Calculated properties

Crystal  System  Functional  Remark  Result
the gas-phase reaction Al(CH3CH(CH3)O)(CH3)2 + Si(OH)(NH2)3 → Al(CH3CH(CH3)O)(OSi(NH2)3)(CH3) + CH4  second reactant: a molecular model of a silanol on nitride; surface modeled: silicon nitride  ωB97X-D3(BJ)  the new group bends back onto the metal, which a surface may not allow  r(Al–O) for the bond formed in the first product 1.79 Å; MBO(Al–O) for the new bond in the first product 0.87; Hirshfeld atomic charge of aluminum in product 1 0.52 e
transition state in the aqueous cleavage of the Al-O bond of [Al(H2O)5-OH2]³⁺ by water  3 further explicit waters, in pure water, water exchange; at this point: Al-O breaks  B3LYP-D4/C-PCM  continuum solvation is poor at so high a charge  Al–O(leaving group) distance 2.899 Å; magnitude of the imaginary wavenumber 95 1/cm
the second transition state in the aqueous cleavage of the Al-O bond of Al(OH)F(H2O)-OAl(OH)2(H2O) (a cluster model of Al2O3) by HF  3 further explicit waters, etchant at 1 mol/L, a path on which the metal first binds the new group; at this point: Al-O breaks  B3LYP-D4/C-PCM  -  Al–O(leaving group) distance 2.841 Å; magnitude of the imaginary wavenumber 87 1/cm
reactant complex of the gas-phase reaction Al(CH3CH(CH3)O)(CH3)2 + SiF(OSiH3)3 → Al(CH3)2F + Si(OSiH3)3(OCH(CH3)2)  singlet; second reactant: a molecular model of a fluoride; surface modeled: silica  ωB97X-D3(BJ)  -  r(Al–O) of the scissile bond 1.88 Å; bond order (Mayer) of the Al–O bond broken on going from reactants to products 0.55; r(Si–F) of the scissile bond 1.67 Å; bond order (Mayer) of the Si–F bond broken on going from reactants to products 0.97; separation of the aluminum and fluorine atoms between which the reaction forms a bond 4.14 Å; Al-F Mayer bond order (bond formed by the reaction) 0.00
second intermediate in the aqueous cleavage of the Al-O bond of [Al(OH)3-OSi(OH)3]⁻ (a cluster model of a silicate of Al) by HF  3 further explicit waters, etchant at 1 mol/L, a path on which the metal first binds the new group; at this point: with the bond whole and a new group other than water on the metal  B3LYP-D4/C-PCM  -  Al–O(leaving group) distance 2.127 Å; Al–F distance to the incoming group 1.780 Å; ∠(new ligand–central atom–leaving group) 180 deg
first transition state in the aqueous cleavage of the Al-O bond of Al(OH)2(H2O)-OSi(OH)3 (a cluster model of a silicate of Al) by oxalic acid  3 further explicit waters, etchant at 1 mol/L, a path on which the metal first binds the new group; at this point: Al-O forms  B3LYP-D4/C-PCM  -  Al–O(leaving group) distance 1.721 Å; magnitude of the imaginary wavenumber 114 1/cm; bond-forming Al–O distance 2.604 Å; angle between the incoming and leaving groups at the reaction center 80 deg
second intermediate in the aqueous cleavage of the Al-O bond of Al(OH)2(H2O)-OSi(OH)3 (a cluster model of a silicate of Al) by acetic acid  3 further explicit waters, etchant at 1 mol/L, a path on which the metal first binds the new group; at this point: with the bond whole and a new group other than water on the metal  B3LYP-D4/C-PCM  -  Al–O(leaving group) distance 1.967 Å
third transition state in the aqueous cleavage of the Al-O bond of Al(OH)2(H2O)-OSi(OH)3 (a cluster model of a silicate of Al) by HO2⁻ (keeping its O-O bond)  3 further explicit waters, etchant at 1 mol/L, a path on which the metal first binds the new group; at this point: Al-O breaks  B3LYP-D4/C-PCM  -  Al–O(leaving group) distance 2.648 Å; magnitude of the imaginary wavenumber 64 1/cm
the product complex of the gas-phase reaction Al(CH3CH(CH3)O)(CH3)2 + HOSiH2OSiH2OH → Al(OSiH2OSiH2OH)(CH3)2 + CH3CH(CH3)OH  singlet; second reactant: a molecular model of a pair of neighbouring silanols; surface modeled: silica  ωB97X-D3(BJ)  -  r(Al–O) of the scissile bond 1.94 Å; bond order (Mayer) of the Al–O bond broken on going from reactants to products 0.54; r(H–O) of the scissile bond 3.06 Å; bond order (Mayer) of the H–O bond broken on going from reactants to products 0.00; separation of the aluminum and oxygen atoms between which the reaction forms a bond 1.75 Å; Al-O Mayer bond order (bond formed by the reaction) 0.95
the third transition state in the aqueous cleavage of the Al-O bond of Al(OH)2(H2O)-OAl(OH)2(H2O) (a cluster model of Al2O3) by oxalic acid  3 further explicit waters, etchant at 1 mol/L, a path on which the metal first binds the new group; at this point: Al-O breaks  B3LYP-D4/C-PCM  -  Al–O(leaving group) distance 2.745 Å; magnitude of the imaginary wavenumber 142 1/cm
second intermediate in the aqueous cleavage of the Al-O bond of Al(OH)2(H2O)-OSi(OH)3 (a cluster model of a silicate of Al) by two HF  3 further explicit waters, etchant at 1 mol/L, its parts already together, a path on which the metal first binds the new group; at this point: with the bond whole and a new group other than water on the metal  B3LYP-D4/C-PCM  -  Al–O(leaving group) distance 1.819 Å
transition state of the gas-phase reaction Al(CH3CH(CH3)O)(CH3)2 + Si(OCH3)(OSiH3)3 → Al(OSi(OSiH3)3)(CH3)2 + CH3CH(CH3)OCH3  singlet path; second reactant: a molecular model of a methoxy group; surface modeled: silica  ωB97X-D3(BJ)  -  breaking Al–O bond length 1.82 Å; Mayer bond order of the scissile aluminum–oxygen bond 0.65; breaking C–O bond length 2.10 Å; Mayer bond order of the scissile carbon–oxygen bond 0.30; r(Al–O) for the bond being formed 1.82 Å; Mayer bond order of the incipient Al···O bond 0.67
reaction of AlCl₃ with HCOOH to form Al(HCOO)Cl₂ and HCl in the gas phase  -  ωB97X-D3(BJ)  -  r(Al–O) for the bond formed in the first product 1.89 Å; MBO(Al–O) for the new bond in the first product 1.33; Hirshfeld atomic charge of aluminum in product 1 0.53 e; distance between the newly bonded H and Cl atoms in the second product 1.28 Å; Mayer bond order (MBO) of the newly formed H–Cl bond in the second product 0.99
second transition state in the aqueous cleavage of the Al-O bond of Al(OH)2(H2O)-OAl(OH)2(H2O) (a cluster model of Al2O3) by acetic acid  3 further explicit waters, etchant at 1 mol/L, a path on which the metal first binds the new group; at this point: Al-O breaks  B3LYP-D4/C-PCM  -  Al–O(leaving group) distance 2.621 Å; magnitude of the imaginary wavenumber 122 1/cm
product complex of the gas-phase ligand exchange Ti(CH3CH(CH3)O)4 + AlH3 → TiH(CH3CH(CH3)O)3 + AlH2(CH3CH(CH3)O)  singlet  ωB97X-D3(BJ)  -  separation of the aluminum and oxygen atoms between which the reaction forms a bond 1.81 Å; Al-O Mayer bond order (bond formed by the reaction) 0.68
first transition state in the aqueous cleavage of the Al-O bond of [Al(OH)3-OSi(OH)3]⁻ (a cluster model of a silicate of Al) by HF  3 further explicit waters, etchant at 1 mol/L, a path on which the metal first binds the new group; at this point: Al-F forms  B3LYP-D4/C-PCM  -  Al–O(leaving group) distance 1.753 Å; magnitude of the imaginary wavenumber 154 1/cm; bond-forming Al–F distance 2.438 Å; angle between the incoming and leaving groups at the reaction center 84 deg
first intermediate species in the mechanism by which HF₂⁻ splits the Al–O linkage of AlF₂(H₂O)–OAl(OH)₂(H₂O) (a molecular cluster model of Al₂O₃) in water  3 further explicit waters, etchant at 1 mol/L, a path on which the metal first binds the new group; at this point: with the bond whole and a new group other than water on the metal  B3LYP-D4/C-PCM  -  Al–O(leaving group) distance 1.951 Å
fourth transition state in the aqueous cleavage of the Al-O bond of Al(OH)2(H2O)-OSi(OH)3 (a cluster model of a silicate of Al) by HF2⁻  3 further explicit waters, etchant at 1 mol/L, a path on which the metal first binds the new group; at this point: Al-O breaks  B3LYP-D4/C-PCM  -  Al–O(leaving group) distance 2.641 Å; magnitude of the imaginary wavenumber 66 1/cm
transition state of the gas-phase ligand exchange Ir(acac)(CO)2 + AlI3 → IrI(CO)2 + Al(acac)I2  singlet path, step 1 of 2; acac: acetylacetonate  ωB97X-D3(BJ)  -  separation of the aluminum and oxygen atoms between which the reaction forms a bond 1.81 Å; Al-O Mayer bond order (bond formed by the reaction) 0.70
gas-phase protolysis Al(CH3CH(CH3)O)(CH3)2 + N2H4 → Al(NH2NH)(CH3)2 + CH3CH(CH3)OH  -  ωB97X-D3(BJ)  -  length of the first reactant's aluminum–oxygen bond undergoing reaction 1.70 Å; Al–O Mayer bond order in the first reactant (reacting bond) 1.14; Hirshfeld partial charge on the Al atom of the first reactant 0.61 e; internuclear distance of the reacting H–N bond in the second reactant 1.02 Å; MBO of the reacting H–N bond in reactant 2 0.99
transition state of the gas-phase reaction Al(CH3CH(CH3)O)(CH3)2 + Si(OH)3(Si(OH)3) → Al(Si(OH)3)(CH3)2 + Si(OH)3(OCH(CH3)2)  singlet path, step 1 of 2; second reactant: a molecular model of an oxygen vacancy, which is an Si-Si bond; surface modeled: silica  ωB97X-D3(BJ)  another of the model's groups binds in the highest saddle, which may lie too low  r(Al–O) of the scissile bond 1.92 Å; bond order (Mayer) of the Al–O bond broken on going from reactants to products 0.50; d(Si–Si) of the breaking bond 2.97 Å; Mayer bond order of the breaking Si–Si bond 0.38; separation of the aluminum and silicon atoms between which the reaction forms a bond 3.18 Å; Al-Si Mayer bond order (bond formed by the reaction) 0.06
third transition state in the aqueous cleavage of the Al-O bond of Al(OH)2(H2O)-OSi(OH)3 (a cluster model of a silicate of Al) by H3PO4  3 further explicit waters, etchant at 1 mol/L, a path on which the metal first binds the new group; at this point: 2 H transfers  B3LYP-D4/C-PCM  -  Al–O(leaving group) distance 1.906 Å; magnitude of the imaginary wavenumber 470 1/cm
transition state of the gas-phase ligand exchange Ir(acac)(CO)2 + Al(CH3)2Cl → IrCl(CO)2 + Al(acac)(CH3)2  singlet path, step 2 of 2; acac: acetylacetonate  ωB97X-D3(BJ)  -  separation of the aluminum and oxygen atoms between which the reaction forms a bond 1.85 Å; Al-O Mayer bond order (bond formed by the reaction) 0.77
intermediate of the Al(OH)F(H₂O)-OAl(OH)₂(H₂O) + HCl reaction (Al₂O₃ cluster model, Al–O cleavage, in water)  3 further explicit waters, etchant at 1 mol/L, its parts already together, a path on which the metal first binds the new group; at this point: with the bond whole and a new group other than water on the metal  B3LYP-D4/C-PCM  -  Al–O(leaving group) distance 1.900 Å; Al–Cl distance to the incoming group 2.357 Å; ∠(new ligand–central atom–leaving group) 87 deg
transition state of the gas-phase ligand exchange Rh(hfac)(CO)2 + Al(CH3)3 → Rh(CH3)(CO)2 + Al(hfac)(CH3)2  singlet path, step 1 of 2; hfac: hexafluoroacetylacetonate  ωB97X-D3(BJ)  -  separation of the aluminum and oxygen atoms between which the reaction forms a bond 1.97 Å; Al-O Mayer bond order (bond formed by the reaction) 0.35
gaseous Al(OH)2  name: dihydroxoaluminium  ωB97X-D3(BJ)  -  Al–O distance (center to ligand) 1.703 Å; ∠O–Al–O 116 deg
the reactant complex of the gas-phase ligand exchange Si(OCH3)4 + AlH3 → SiH(OCH3)3 + AlH2(CH3O)  singlet  ωB97X-D3(BJ)  -  separation of the aluminum and oxygen atoms between which the reaction forms a bond 1.96 Å; Al-O Mayer bond order (bond formed by the reaction) 0.45
first intermediate in the aqueous cleavage of the Al-O bond of [Al(OH)3-OSi(OH)3]⁻ (a cluster model of a silicate of Al) by H3PO4  3 further explicit waters, etchant at 1 mol/L, a path on which the metal first binds the new group; at this point: with the bond whole and a new group other than water on the metal  B3LYP-D4/C-PCM  -  Al–O(leaving group) distance 1.749 Å
intermediate of the gas-phase ligand exchange Co(acac)2 + AlH3 → CoH(acac) + AlH2(acac)  quartet, with both the old and the new bonds; acac: acetylacetonate  ωB97X-D3(BJ)  -  separation of the aluminum and oxygen atoms between which the reaction forms a bond 1.83 Å; Al-O Mayer bond order (bond formed by the reaction) 0.62
first transition state in the aqueous cleavage of the Al-O bond of Al(OH)2(H2O)-OSi(OH)3 (a cluster model of a silicate of Al) by HF  3 further explicit waters, etchant at 1 mol/L, a path on which the metal first binds the new group; at this point: Al-F forms and H transfer  B3LYP-D4/C-PCM  -  Al–O(leaving group) distance 1.744 Å; magnitude of the imaginary wavenumber 88 1/cm; bond-forming Al–F distance 2.625 Å; angle between the incoming and leaving groups at the reaction center 81 deg
gaseous Al(O)H⁺  doublet, cation of: hydridooxoaluminium  ωB97X-D3(BJ)  -  internuclear separation R(Al–O) 1.706 Å; internuclear separation R(Al–H) 1.543 Å; H–Al–O valence angle 180 deg
transition state for Al(CH₃)₃ + HOSiH₂OSiH₂OH → Al(OSiH₂OSiH₂OH)(CH₃)₂ + CH₄ in the gas phase  singlet path; path: proton relay through the neighboring OH; second reactant: a molecular model of a pair of neighbouring silanols; surface modeled: silica  ωB97X-D3(BJ)  -  r(Al–O) for the bond being formed 1.89 Å; Mayer bond order of the incipient Al···O bond 0.58; r(H–C) for the bond being formed 2.44 Å; Mayer bond order of the incipient H···C bond 0.04; r(H–O) for the bond being formed 3.09 Å; Mayer bond order of the incipient H···O bond 0.00